DFT results

rhombohedral Rb$_8$H$_3$Cl$_4$F [R-3m] by r2SCAN+rVV10 => conduction-band effective mass 0.61 m_e
Rb3Nd(BO3)2 [P-3m1] by r2SCAN meta-GGA => conduction-band effective mass 0.55 m_e
monoclinic RbPuVS$_4$ [P2$_1$/m] by r2SCAN+rVV10 => conduction-band effective mass 5.10 m_e
VAtO5 [Cc] by r2SCAN+rVV10 => conduction-band effective mass 0.77 m_e